Simulation summary

When Br-adsorbed Ag(111) (θ = 6.9 Br/nm², initially adsorbate-free surface) (0.86 nm² cell) is calculated with r2SCAN+rVV10 (remark: a rebuilt layer, which a real surface needn't reach; from a provisional projection), the mean ICOHP before the modification step for the back bonds to silver that remain intact, at a lifted surface silver atom bonded to 2 of the added bromine atoms is -0.67 eV and the mean ICOHP of the surviving back bonds to silver after modification, for a lifted surface silver atom bonded to 2 of the added bromine atoms is -0.27 eV. When CH on S's site in free-standing monolayer 1T-PtS2 is calculated with HSE06 hybrid DFT (remark: a hybrid suits the metal reservoir poorly; not checked against measurements), the formation energy when neutral (from graphite, H2 gas and α-S) is 3.15 eV. When interstitial Cl in TiC in Fm-3m (most stable site, Cl taken from HCl with release of H2) is calculated with r2SCAN+rVV10 on rescaled r2SCAN geometries (remark: not checked against measurements; the lowest interstitial has a host atom off its site, which may take a high barrier to reach), the solution energy E$_{sol}$ excluding zero-point energy is 4.56 eV and the heat of solution with the ZPE correction calculated in r2SCAN is 4.57 eV. We ran r2SCAN+rVV10 on a shorted PbZr$_{0.5}$Ti$_{0.5}$O$_3$-based FeCAP (P4mm phase, (001) orientation) with Ag(001) electrodes (16 cation planes thick, ending in (Zr,Ti)O2 below and PbO above, ordered alloy, fcc Ag strained to fit the film, single domain, at the top electrode) (remark: this method missed its lab check; sensitive to the k-mesh; an interface reacted; includes any change in the interface's bonding) and found that its n-type Schottky barrier for P away from the electrode relative to P toward it is 0.27 eV and its effective interfacial screening length is 0.016 Å. When the reaction HfI4(g) + 3/2 (CH3)3CNH2(g) → HfN(s) + CH3C(CH2)CH3(g) + 1/2 CH3C(CH3)NH(g) + 1/2 CH3I(g) + 7/2 HI(g) is calculated with optB88-vdW//rev-vdW-DF2 (remark: this method missed its lab check, putting depositions too far uphill), the reaction energy without zero-point or thermal corrections is 3.49 eV, the Δ$_r$G at 200 °C, p$_i$ = 1 bar for every gas is 0.91 eV, the Δ$_r$G at 300 °C, p$_i$ = 1 bar for every gas is 0.50 eV and the Δ$_r$G at 400 °C, p$_i$ = 1 bar for every gas is 0.09 eV. When an O atom (bonded to O and Ga of the surface; accepting an H bond from O) of reacted atomic O (turned into HO2 (with OH from the slab, on Ga)) on hydroxylated β-Ga2O3(010), with 5.8 terminal OH and 5.8 bridging OH per nm² (coverage 0.73 per nm²) is calculated with HSE06 ΔSCF on r2SCAN+rVV10 geometries (remark: its lab check passed, but had no case like this; other products may be lower; less sure, as electrons probably drifted into a level that the hole pulls down), the O 1s core ionization energy (relative to the vacuum level of the surface with no adsorbate, calibrated using one experimental peak) is 537.52 eV and the O 1s CLS relative to the substrate component is 1.77 eV. We ran r2SCAN meta-GGA on interstitial Cu at the perfect screw dislocation in GaAs in F-43m (Burgers vector 1/2⟨110⟩, line along ⟨110⟩, core structure: glide set, reconstructed with a double period, one defect per 16.0 Å of line) (remark: not checked against measurements) and found that its ε(+1/0) − E$_{VBM}$,bulk at the core is 0.49 eV and its ε(0/-1) − E$_{VBM}$,bulk at the core is 0.56 eV. When the reaction Sr-O + H2 → Sr-H + H-O of one molecule with one Sr-O bond in SrTiO$_3$ in non-crystalline form (lowest found in a search over such bonds) is calculated with r2SCAN on r2SCAN+rVV10 geometries (remark: barely checked against measurements; a learned potential made the glass; probably about 0.2 eV too low, to judge by coupled cluster on molecules; the search is unsure in glasses with a metal; reducing the cations instead may be far more favourable; the attacked bond doesn't fully break), the E$_{TS}$ (vs. free gas + empty glass) is 0.39 eV. We ran ωB97M-V//r2SCAN+rVV10 on the reaction AsH3(g) + CH3* → AsH2* + CH4(g) (exchange with a surface group; the molecule's H atom bonds to the surface group's C atom, and the rest of the molecule stays on the surface) at a surface In atom on otherwise unpassivated InP(110) surface (a neighbouring P bears H, 1.47 nm² cell) (remark: not checked against measurements) and found that its activation energy from the adsorbed state is 1.12 eV, its energy of the transition state above the separated reactants is 0.38 eV and its reverse reaction barrier relative to the adsorbed product state is 1.76 eV. We ran rev-vdW-DF2//r2SCAN+rVV10 on the reaction Sb(CH3)3(g) → Sb(CH3)2* + CH3* (dissociative adsorption) at the two atoms of one dimer (bare Si and bare Si) on (2×1)-reconstructed Si(001) slab with the remaining surface sites capped by H atoms (2.36 nm² cell) (remark: r2SCAN+rVV10 missed its lab check on barriers) and found that its activation energy from the adsorbed state is 1.31 eV, its ΔE$_{TS}$ (vs. separated reactants) is -0.06 eV and its reverse activation energy is 2.81 eV. When a Ge dangling bond back-bonded to three Ge atoms near the GeO$_2$/Ge(001) interface (0.9 Å into the Ge from interface 1, total charge 0, reaction: Ge-H + NH3 → Ge-NH2 + H2) is calculated with r2SCAN meta-GGA (remark: one path at one site in one model; an end point may not be fully relaxed; not checked against measurements), the ΔE$_{rxn}$ is 0.22 eV. We ran r2SCAN meta-GGA on a Ga atom (bonded to 4 O; 3.65 Å from the defect) at an O vacancy (charge 0; the missing O was bonded to 3 Ga and 1 Zn; nearest metals Ga at 1.4 Å, Ga at 1.8 Å, Ga at 2.4 Å, Zn at 2.5 Å and Ga at 3.7 Å) in amorphous In-Ga-Zn oxide (In:Ga:Zn = 1:4:1) (remark: not checked against measurements; a learned potential made the glass; with the core hole its sign may differ) and found that its initial-state Ga 1s core-level shift (CLS) from the mean Ga binding energy in the defect-free film is -0.59 eV and its ΔE$_B$(Ga 1s, initial state) with respect to the same site in the defect-free cell is -0.08 eV. When Ta in an interstitial position in α-alumina (net spin 2 μB at charge +1 and 1 μB at charge 0) is calculated with DD-r2SCAN (remark: such barriers missed their lab check, and real ones can be far lower), the electron capture barrier from Marcus theory (initial charge state +1) is 0.01 eV. When an O atom (bonded to 3 Al at 1.73 to 1.87 Å; 2.4 Å from the defect's centre; 2.0 Å into the amorphous Al2O3 from the interface) at an O vacancy (charge +2; 1.0 Å into the amorphous Al2O3 from the interface) in a stack of a-Al$_2$O$_3$/β-Ga$_2$O$_3$(-201) is calculated with HSE06 hybrid DFT (remark: one small model of the interface; the glass has partly ordered), the ground-state intrinsic atomic orbital (IAO) charge on the oxygen atom is -0.89 e. When gaseous Au(PF3) (name: (trifluorophosphine)gold) is calculated with G0W0@ωB97X-D3(BJ)//ωB97X-D3(BJ) (remark: not checked against measurements), the binding energy of occupied level 7 counted down from the HOMO, degenerate levels counted once is 14.8 eV, the binding energy of occupied level 8 counted down from the HOMO, degenerate levels counted once is 15.2 eV, the binding energy of occupied level 9 counted down from the HOMO, degenerate levels counted once is 16.6 eV, the binding energy of occupied level 10 counted down from the HOMO, degenerate levels counted once is 17.0 eV, the binding energy of occupied level 11 counted down from the HOMO, degenerate levels counted once is 18.1 eV and the binding energy of occupied level 12 counted down from the HOMO, degenerate levels counted once is 19.4 eV. When Mg substituting for Hf adjacent to Ta substituting for Hf in monoclinic hafnium oxide (charge 0, spin 1/2, about C1 symmetry, nucleus: O with 2 Hf at 1.99 to 2.06 Å and 1 Mg at 2.01 Å, 2.77 Å from the atom with the most spin) is calculated with HSE06 hybrid DFT (remark: this charge is never the stable one), the p-orbital spin population in the atom's PAW sphere is 0.020 electrons. We ran r2SCAN+rVV10 on a neutral S atom on Si's site in H-covered Si(001)-2×1, strained by −3.0% in its plane (2.22 nm² cell) (remark: this method missed its lab check; a carrier lies partly on the slab's underside; includes a rearrangement of the surface; the dopant has lost some of that site's bonds) and found that its E(layer 4, between dimer rows) − E(layer 9), negative if favorable is -0.09 eV. We ran ωB97M-V/SMD//B3LYP-D4 on hydrolysis of the Ga–N bond in the GaN cluster model Ga(OH)F(H$_2$O)-NHGa(OH)$_2$(H$_2$O) by H2O in aqueous solution (3 further explicit waters, in pure water, hydrolysis) (remark: this method missed its lab check; includes the metal's uptake of water; the metal may hold too few waters; forms with a further bridge, which can be much lower, were left out) and found that its ΔE$_{el}$(separated reactants → reactant complex) is -68.0 kJ/mol, its electronic energy of the Ga–N bond-breaking TS with respect to the isolated reactants is -9.6 kJ/mol and its electronic energy of the exit-channel complex relative to the separated-reactant asymptote is -79.1 kJ/mol. We ran ωB97M-V//r2SCAN+rVV10 on octafluorocyclobutane adsorbed on bare hexagonal La2O3(0001) (coverage 0.83 per nm², intact) (remark: not checked against measurements) and found that its adsorption energy, negative when adsorption is favourable is -0.59 eV. We ran GGA-PBEsol on N randomly substituted for Rh in rhodium silicide in No. 62 (6.0 per 100 lattice sites, or 12% of the Rh sites) (remark: many defects may have changed form on relaxing) and found that its N(E$_F$) is 0.31 states/(eV atom). When the ligand transfer F* + SiCl2(CH3)2 → Cl* + SiFCl(CH3)2, which hands Cl to a top Ga atom (originally bonded to 3 N and 3 F) on GaN(0001) with F:Ga(top) = 3:4 (1.40 nm² cell) is calculated with transition-state theory on ωB97M-V//r2SCAN+rVV10 (remark: r2SCAN+rVV10 missed its lab check on barriers; a higher saddle may lie on the way; other bonds change too; the polar slab has an unscreened field; the products lie above the transition state), the base-10 logarithm of the forward rate constant in s⁻¹ at 150 °C, with the adsorbed state as the initial state is 8.9, the base-10 logarithm of the forward rate constant in s⁻¹ at 250 °C, with the adsorbed state as the initial state is 9.6 and the base-10 logarithm of the forward rate constant in s⁻¹ at 350 °C, with the adsorbed state as the initial state is 10.1. When Mo_Si–Si_i defect pair in molybdenum disilicide in No. 139 (lowest such form found) is calculated with r2SCAN meta-GGA, the point-defect relaxation volume from a 300-site supercell calculation is 27.3 Å³. When the band of the bend of NH bonded to two Si (mixed with the antisymmetric Si-N stretch of NH bonded to two Si; 5 modes per cell) at the reacting site after the step N-H* + HfCl4 → N-HfCl3* + HCl on β-Si3N4(10-10) with 4.5 NH2 and 4.5 NH per nm² (1.3 nm² cell) is calculated with r2SCAN+rVV10 (remark: not checked against measurements; the product may have lower forms), the infrared intensity per cell for polarization perpendicular to the surface is 2.6 km/mol. We ran optB88-vdW//rev-vdW-DF2 on Al(CH$_3$)$_2$Cl on Al$_3$Ta(110) with Al termination and an I precoverage of 5.7 per nm² (1.4 nm² cell) (remark: the same calculation in rev-vdW-DF2 missed its lab check on clean surfaces; it binds differently on the clean surface) and found that its E$_{ads}$ − E$_{ads}$(clean surface), positive if weaker is 0.33 eV.